Simulation summary

Compound, Space group, Case, Theory, Remark, Result
gaseous SiH3(SMe), -, name: (methanethiolato)silane, ωB97M-V//ωB97X-D3(BJ), not checked against measurements; the ion is at best metastable, adiabatic EA (anion relaxes to weakly associated fragments) -0.11 eV; vertical detachment energy of the anion (weakly bound fragments) 3.25 eV
hexagonal BN, -, "B monovacancy (VB), at the measured lattice, charge -3, atom: B with 3 N at 1.39 to 1.48 Å, 3.4 Å from the defect", r2SCAN ΔSCF, "such values missed their lab check, which had only other elements", "B 1s core-level shift relative to the perfect crystal -2.87 eV; B 1s BE shift due to initial-state effects, relative to the perfect lattice -2.82 eV; ΔEB(B 1s) due to final-state effects (vs. the pristine host) -0.05 eV"
rock-salt SrO, -, "stress-free, space group Fm-3m", r2SCAN+rVV10, not checked against measurements, average distance from Sr to its bonded neighbors 2.571 Å; shortest bond distance involving strontium 2.571 Å; effective coordination number (ECN) of strontium 6; max. Sr displacement from ideal site 0.00 Å; max. O displacement from ideal site 0.00 Å
"MoSi2(10-11) surface reaction SiHCl* → SiCl* + H* (hexagonal crystal structure, Si-terminated slab)", -, -, harmonic transition-state theory on r2SCAN+rVV10//rev-vdW-DF2, the same calculation in rev-vdW-DF2 missed its lab check on barriers; an earlier saddle may be higher; no saddle was found on the path, "log10 of the forward rate constant in s⁻¹ at 200 °C 13.0; log10 of the forward rate constant in s⁻¹ at 300 °C 13.1; log10 of the forward rate constant in s⁻¹ at 400 °C 13.1; 300 °C reverse rate constant per site at unit coverages, log10(k/s⁻¹) 7.9"
the third intermediate in the aqueous cleavage of the Si-N bond of Si(NHSiH3)2(NH2)-NH2 (a cluster model of silicon nitride) by water (helped by H2PO4⁻), -, "3 further explicit waters, etchant at 1 mol/L, associative path; at this point: adduct", ωB97M-V/SMD//B3LYP-D4, -, WBI of the Si–N bond to the leaving group 0.45; IAO partial charge of the central Si 1.70 e; IAO-derived partial atomic charge on the N being displaced -0.75 e
amorphous Ga-Zn oxide (Ga:Zn = 1:1), -, "Ga atom (neighbours O at 1.79, 1.84 and 1.89 Å; H at 1.70 Å; nearest metal Zn at 2.90 Å; 1.7 Å from the defect) at an O vacancy holding one H (charge 0; as H on metal; the missing O was bonded to 2 Ga and 2 Zn; nearest metals Zn at 1.9 Å, Ga at 2.1 Å, Ga at 2.1 Å, Zn at 2.3 Å and Zn at 3.2 Å)", HSE06 on r2SCAN geometries, a learned potential made the glass; this form is never the stable one in HSE06, s-orbital spin population in the atom's PAW sphere 0.002 electrons; atomic p spin population (PAW sphere) 0.003 electrons; spin-up minus spin-down d occupation in the atom's PAW sphere 0.001 electrons
Os, P63/mmc, "isolated [10-10] wire in vacuum, 0.87 nm in diameter,, 20 atoms per repeat, 300 K, current along the wire", PBEsol on rescaled r2SCAN geometries, not checked against measurements; functionals differ widely on its moments, Sharvin conductance 5.87 G₀; ballistic conductance per unit cross-sectional area 0.773 ×10¹⁵ S/m²; ratio of ballistic conductance per cross-sectional area to that of the bulk 0.680; ratio of electrical conductivity to that of the bulk for a common constant relaxation time 0.181
amorphous Al2O3 with 7.2 OH per nm², -, "MoCl5 adsorbed on a full inhibitor layer of butylphosphonic acid (bound by BuPO3H2 + OH* → PC4H10O3* + H2O; 5.4 per nm²), 1.11 nm² cell, gas at 10 Pa", transition-state theory on optB88-vdW//r2SCAN+rVV10, not checked against measurements; one patch of a glass that a learned potential made; the reference layer relaxed to a lower form; the slab has a lower form; with estimated vibrations, "log10 of the equilibrium fractional coverage by the intact molecule at 400 °C, ignoring reactions -8.4"
Ag, Fm-3m, "O at a vacancy trap site, vacancies in equilibrium, under 1 bar each of H2O and H2, if no compound forms", PBEsol on rescaled r2SCAN geometries, not checked against measurements, base-10 logarithm of the solid solubility of oxygen at 100 °C in atoms per matrix atom -41.0; base-10 logarithm of the solid solubility of oxygen at 400 °C in atoms per matrix atom -22.9; base-10 logarithm of the solid solubility of oxygen at 800 °C in atoms per matrix atom -14.3
HMe-amd adsorbed on Al/Ir-terminated IrAl(110), -, "HMe-amd: N,N'-dimethylacetamidine", optB88-vdW//rev-vdW-DF2, the same calculation in rev-vdW-DF2 missed its lab check on binding energies, Gibbs adsorption energy within the harmonic approximation at 200 °C and 10 Pa -0.08 eV; Gibbs adsorption energy within the harmonic approximation at 300 °C and 10 Pa 0.25 eV; Gibbs adsorption energy within the harmonic approximation at 400 °C and 10 Pa 0.58 eV
bare (100) face of TiN, -, "bis(ethylcyclopentadienyl)ruthenium adsorbed on a full inhibitor layer of butylamine (bound by BuNH2 → C4H10N* + ½ H2; 5.6 per nm²), less one molecule per cell,, 1.78 nm² cell, gas at 10 Pa", transition-state theory on r2SCAN+rVV10, not checked against measurements; with estimated vibrations, "log10 of the equilibrium fractional coverage by the intact molecule at 250 °C, ignoring reactions -6.5"
AlCl3⁻ + AsH3 channel of dissociative attachment to AlCl3(AsH3) in the gas phase, -, -, B2GP-PLYP-D3(BJ)//ωB97X-D3(BJ), not checked against measurements, thermochemical threshold Eth(0 K) -0.61 eV
dissociative electron attachment to gas-phase Te(OH) giving OH⁻ and Te, -, -, CCSD(T)//ωB97X-D3(BJ), not checked against measurements, thermochemical threshold Eth(0 K) 0.82 eV
reaction Ru(C2H5)Cp(CO)2* → RuCp(CO)2* + C2H5* on Ru(0001) precovered with 1.9 (Cp) per nm², -, 1.59 nm² cell, harmonic transition-state theory on RPBE//rev-vdW-DF2, "may be too fast, as any rise to the separated fragments isn't counted", "log10 γ (reaction probability per gas-phase collision with the surface, no blocking by the layer, 300 °C) -16.7"
SiH3(NiPr2) adsorbed on freestanding graphene, -, "coverage 0.77 per nm², intact", RPBE-D3//r2SCAN+rVV10, not checked against measurements, E_ads (negative for stable adsorption) -0.54 eV
the reaction SiHI2* → SiI2* + H* on Si-terminated C49-TiSi2(021) (axes a < c < b), -, -, harmonic transition-state theory on RPBE//rev-vdW-DF2, "the surface itself rearranges; a lower path, on which other bonds change too, may exist", log10 of the forward rate constant in s⁻¹ at 200 °C 12.6; log10 of the forward rate constant in s⁻¹ at 300 °C 12.6; log10 of the forward rate constant in s⁻¹ at 400 °C 12.7
bare Cu(111), -, "N atom (bonded to 2 H and N, and to Cu of the surface) of intact adsorbed MeNHNH2, coverage 1.14 per nm²", PBEsol ΔSCF on r2SCAN+rVV10 geometries, "its lab check passed, but had no case like this", N 1s core-level binding energy relative to EF (calibrated against one experimental peak) 400.84 eV
amorphous In-Ga-Zn oxide (In:Ga:Zn = 4:1:1), -, "In atom (with a share of the trapped electrons; neighbours O at 2.07, 2.11 and 2.16 Å; nearest metal In at 2.69 Å; 4.13 Å from the defect) at interstitial H (charge -1; as a hydroxyl; nearest metals In at 2.4 Å, In at 2.4 Å, In at 2.5 Å, In at 2.9 Å and Ga at 3.0 Å)", LAK on r2SCAN geometries, "such values missed their lab check, which had only other elements; a learned potential made the glass; metals trap two of the electrons, and in HSE06 such forms are almost never as stable as charge +1; includes a lasting rearrangement of the glass", ¹¹⁵In quadrupolar coupling constant C_Q -297 MHz; EFG asymmetry parameter η 0.51
"hydroxylated monoclinic HfO2(-111), with 2.3 terminal OH and 2.3 bridging OH per nm²", -, "C atom (bonded to 3 H and N; one of 6 alike) of intact adsorbed ZrCp(NMe2)3, coverage 0.76 per nm²", PBEsol ΔSCF on r2SCAN+rVV10 geometries, not checked against measurements, XPS chemical shift of C 1s relative to carbon bonded to 3 H and N in gaseous cyclopentadienyl tris(dimethylamino)zirconium -0.13 eV
"near-interfacial V_O in an amorphous Al2O3/InGa3Zn2O8 bilayer, both layers amorphous", -, "0.3 Å into the amorphous InGa3Zn2O8 from interface 1, at a site bonded to 1 Al + 1 Ga + 1 Zn", HSE06 hybrid DFT, one site in one model; one charge is only metastable; the glass itself may hold the carrier; includes a wider rearrangement of the stack; not converged with the cell's size; a lower structure may be missing; this method missed its lab check, +2/0 trap level above the valence band edge of amorphous Al2O3 2.66 eV; (+2/0) charge transition level below the CBM of amorphous Al2O3 2.78 eV
gas-phase SiCl2(NH3) fragmentation yielding SiCl2 and NH3, -, -, ωB97M-V//ωB97X-D3(BJ), not checked against measurements, BDE(0 K) 0.85 eV
gas-phase dissociative electron attachment e⁻ + Ta(NEtMe)3 → Ta(NEtMe)2⁻ + NEtMe, -, -, PBE0-D3(BJ)//ωB97X-D3(BJ), not checked against measurements; a ground state's spin is unsure, thermochemical threshold Eth(0 K) 3.44 eV
the gas-phase reaction [AlMe2(NEtMe)]2 → 2 AlMe2(NEtMe), -, -, ωB97M-V//PBE0-D3(BJ), not checked against measurements, "ΔH_diss(298 K) 234.0 kJ mol⁻¹; free energy change ΔG for the reaction at 298 K, 1 bar 160 kJ mol⁻¹; free energy change ΔG for the reaction at 500 K, 1 bar 114 kJ mol⁻¹; free energy change ΔG for the reaction at 700 K, 1 bar 70 kJ mol⁻¹"
wurtzite AlN, P63mc, "Ge substituting for Al (GeAl), charge -1, no free-carrier scattering, 1e20 defects/cm³, 300 K, relaxation-time approximation", PBEsol (partly with r2SCAN force constants) + T-matrix and Boltzmann transport, the same calculation in r2SCAN missed its lab check on dopants that give free carriers; the defect's scattering is probably a little low, frequency at which the cumulative κL reaches 50% of its total 5.9 THz; mean free path below which phonons carry 50% of the heat 54 nm
reaction 2 Ni(EtCp)2(g) + SiCl4(g) + 4 H2(g) → Ni2Si(s) + 4 EtCpH(g) + 4 HCl(g), -, EtCpH: 1-ethylcyclopentadiene, optB88-vdW//rev-vdW-DF2, "this method missed its lab check, putting depositions too far uphill", "reaction energy (electronic) -0.11 eV; ΔG_rxn (200 °C, each gas at 1 bar) -0.89 eV; ΔG_rxn (300 °C, each gas at 1 bar) -1.11 eV; ΔG_rxn (400 °C, each gas at 1 bar) -1.32 eV"
MoOCl4 on the (0001) face of low-quartz SiO2 bearing 9.7 geminal silanol groups per nm², -, "coverage 0.70 per nm², intact", r2SCAN+rVV10, -, surface deformation energy 0.27 eV; adsorbate deformation energy 0.18 eV; interaction energy of the strained adsorbate and surface in the distortion/interaction analysis -1.25 eV; nonlocal dispersion component of E_ads -0.41 eV; ΔZPVE upon adsorption 0.02 eV; highest harmonic wavenumber of the adsorbate 1050 cm⁻¹
[HfCl3(H2O)5]⁺(aq) + Cl⁻(aq) ⇌ [HfCl4(H2O)2](aq) + 3 H2O, -, -, ωB97M-V/SMD//B3LYP-D4 with 12 explicit outer waters, this method missed its lab check; the method's mean absolute error on like measurements is 1.8 log units, log stability constant (log₁₀ K) at 25 °C -0.8; standard molar Gibbs energy of reaction at 25 °C 4.4 kJ mol⁻¹
multilayer MoS2 with 5 layers in AbA-CaC-AbA-CaC-AbA registry, -, "sites lettered from the bottom, anions in capitals", rev-vdW-DF2 with spin-orbit coupling, not checked against measurements, average electrostatic potential at the atoms of layer 2 relative to those of layer 1 (layers numbered from the bottom) 70.0 mV; average electrostatic potential at the atoms of layer 3 relative to those of layer 2 (layers numbered from the bottom) -60.0 mV; average electrostatic potential at the atoms of layer 4 relative to those of layer 3 (layers numbered from the bottom) 60.0 mV; average electrostatic potential at the atoms of layer 5 relative to those of layer 4 (layers numbered from the bottom) -70.0 mV
one N atom replacing one O atom in a-InGaZnO4 at a reduced density of 5.24 g/cm³, -, "at an O site originally bonded to Ga at 1.86 Å, Ga at 1.90 Å, Zn at 2.03 Å, Zn at 2.27 Å, Fermi level at the conduction band minimum, against ½N2 and ½O2", r2SCAN meta-GGA, "a learned potential made the glass; not checked against measurements, and a related check on crystals missed; one site in one model; includes a lasting rearrangement of the glass; the holes would rather be in the valence band", charged-state formation energy (q = +1) 6.02 eV
an O vacancy near the interface of amorphous Al2O3 on amorphous InGaZnO4, -, "5.1 Å into the amorphous Al2O3 from interface 1, total charge 0, reaction: the O vacancy + H2 → 2 H on its cations", r2SCAN+rVV10, one path at one site in one model; not checked against measurements, energy change from the isolated neutral site and gaseous H2 to the final state -0.20 eV
Hf(Zr) substitutional point defect at the 180° domain wall with (010) wall plane in FE orthorhombic Pca2_1 Hf0.5Zr0.5O2, -, "with the tetragonal pattern kept and the polar layers in register, cations ordered in planes that alternate along c, charge 0, defect at (0.5, 0, 0.5) of the non-polar parent's cell, one defect per 53 Å² of wall, wall moving with oxygen staying in its cation tetrahedron", PBEsol on r2SCAN+rVV10 geometries, not checked against measurements, "easier-direction activation barrier for a domain-wall step across the defect 0.149 eV; activation energy of the single wall step that crosses the defect, taken in the harder direction 0.173 eV; Ea for domain-wall motion past the defect (overall, easy direction) 0.175 eV; overall energy barrier for the domain wall to pass the defect, harder direction 0.176 eV; DW migration barrier, defect-free, same wall area 0.127 eV"
"Mo (110), bare", -, "reaction Mo(CO)6 → Mo(CO)5* + CO* at a full inhibitor layer of C6H6 (bound by C6H6 → C6H5* + ½ H2; 2.6 per nm²), 1.54 nm² cell", rev-vdW-DF2//r2SCAN+rVV10, "not checked against measurements; the inhibitors move aside, over an unknown barrier; the top may be a constrained point on the way into the layer", "transition-state energy relative to the separated reactants 0.43 eV; ΔETS, inhibited minus uninhibited surface, each at its best site 5.05 eV"